DFT results

Compound; Symmetry; Theory; Result
Ba2RuO5; I4mm, No. 107; DFT (r2SCAN); bulk modulus 55 GPa
V3Mo(PO4)6; P1, No. 1; r²SCAN+U; "other spins edge below the valence band top 1.27 eV; other spins edge above the conduction band bottom 0.19 eV"
Ru5PdAl6; Immm; DFT (r2SCAN); "absorption of a small sphere in water (400 to 700 nm) 19 μm²/μm³; absorption of a small sphere in water (700 to 1350 nm) 10 μm²/μm³"
Cu2FeInTe4; I-4, No. 82; r²SCAN+rVV10; elastic constant (C16) 0.0 GPa
Sc5TiAs6; C2/m, No. 12; DFT (r2SCAN); states at the Fermi level 0.24 per eV per atom
CaNi3PdB; P6/mmm, No. 191; DFT (r2SCAN); formation energy -0.40 eV per atom
Pt3Zn5; Cmmm, No. 65; DFT (r2SCAN); "states at Fermi level with spin-orbit coupling 0.22 per eV per atom; cohesive energy with spin-orbit coupling 3.34 eV/atom"
hexagonal antiperovskite Ba3SbN; P63/mmc, No. 194; r²SCAN+rVV10; "electrons per atom (filled shells, N 2p) 4.7; band centre from the valence band top (filled shells, N 2p) -1.23 eV"